Simulation summary

| Compound | Symmetry | Case | Method | Result |
|---|---|---|---|---|
| RuPo2 | Pnnm, no. 58 | - | r²SCAN | volume per atom 26.0 Å3/atom |
| Ra2HgSn | Pmma, no. 51 | - | r²SCAN | E_form -0.55 eV per atom |
| garnet Li3Y3Te2O12 | - | temperature: 300 | Boltzmann equation in PET-MAD, on a structure that the potential relaxed and DFT didn't | relative coherence contribution to the lattice thermal conductivity at room temperature (BTE, machine-learned potential) 11.52 %; τ_4ph⁻¹/τ_tot⁻¹ for heat-carrying phonons at room temperature (machine-learned potential, Boltzmann equation) 2.4 %; Λ at κ_cum/κ_L = 0.5 (MLP-based phonon BTE, 300 K) 107.5 nm; κ_lat (a axis, 300 K, MLIP-BTE) 7.41 W/(m K); κ_lat along the b axis at room temperature from the phonon Boltzmann equation with a machine-learned potential 7.41 W/(m K); κ_L along c at room temperature (MLIP-BTE) 7.41 W/(m K) |
| MgZn2As2 | P-3m1, no. 164 | - | r²SCAN | E_form -0.43 eV per atom |
| CuBe2BS4 | Pmn2_1, no. 31 | (120) face | r²SCAN | surface formation energy 0.57 J/m² |
| Ag3In8Ga | I4/mmm, no. 139 | (112) face | r²SCAN | E_vac − E_F 4.10 eV |
| CaThV2O8 | I-4, no. 82 | temperature: 300 | Boltzmann equation in r2SCAN+U | r2SCAN+U direction-averaged lattice thermal conductivity κ_L at room temperature 4.07 W/(m K); r2SCAN+U BTE phonon thermal conductivity κ_ph in the direction of poorest heat conduction at room temperature 3.40 W/(m K); r2SCAN+U Boltzmann-transport phonon thermal conductivity anisotropy factor (highest/lowest direction) at room temperature 1.29; mean phonon Γ/ω (r2SCAN+U, 300 K) 2.0 %; relative contribution of phonon coherences to the lattice thermal conductivity at room temperature (BTE, r2SCAN+U) 8.99 % |
| Sn4Ge4SeS7 | Pm, no. 6 | - | HSE06 | calculated E_gap 1.40 eV |
| Bi2OF4 | R-3m, no. 166 | - | Meep, on r2SCAN with the gap of HSE06 | WGP ER (λ = 193 nm) 24.0 dB; transmittance of the wire-grid polariser at a wavelength of 193 nm 32 % |
| W9N | Amm2, no. 38 | - | r²SCAN | modulus of elasticity in shear 162 GPa; elastic modulus 417 GPa |
| Ba2Ga2GeP2N8 | Pmn2_1, no. 31 | - | r2SCAN+rVV10 | modulus of elasticity in shear 77 GPa; elastic modulus 197 GPa |
| AuCu3-type ScIn3 | Pm-3m, no. 221 | - | r²SCAN | E_form -0.40 eV per atom |